Calculated properties

Calculations on the (111) facet of Cu3Au-type TaIr3 with PET-MAD, on a structure that it relaxed and DFT didn't yield a MLIP adsorption energy E_ads of C at the MLIP-relaxed geometry of 1.28 eV, a MLIP adsorption energy E_ads of O at the MLIP-relaxed geometry of -0.55 eV and a ΔE_ads(C*) − ΔE_ads(O*) (MLFF energies, MLFF-optimised structures) of 1.83 eV.

With PET-MAD, on a structure that it relaxed and DFT didn't, we obtain for the (011) facet of Ge1 Rh1 [Pnma] a MLIP adsorption energy E_ads of C at the MLIP-relaxed geometry of 3.46 eV, a CH3 adsorption energy from relaxation with a machine-learned potential of 0.22 eV and an adsorption energy difference E_ads(C) − E_ads(CH3) from MLIP relaxations of 3.24 eV.